DFT results

single iron atom on free-standing graphene with a triple vacancy, at its landing site by r2SCAN+rVV10 -> net atomic charge of Fe from Bader analysis 1.11 e, Hirshfeld moment on Fe 2.63 μB, net spin magnetization 2 μB, minimum Fe–C distance 1.82 Å